Crystal	Space group	Case	Functional	Volume [Å³ per atom]
Mg3ZnO4	P4/mmm	at 5 GPa	MACE-MPA-0+D3(BJ) (machine-learned potential)	9.2